formula  symmetry  system  functional  remark  shortest distance from As to its first shell of neighbours [Å]  longest distance from As to its first shell of neighbours [Å]
GaAl$_{3}$As$_{3}$Sb  No. 8  -  DFT (LDA)  -  2.420  2.478
LaAsO$_{4}$  No. 141  at 8 GPa  DFT (LDA)  doubtful  1.688  1.688
In2Ga3P3As2  Cm  -  DFT-PBE  -  2.491  2.665
Os3NiSb3As5  Pm  -  DFT-PBE  -  2.438  2.695
GaAl$_{2}$As$_{2}$P  No. 8  -  DFT-PBE  -  2.468  2.487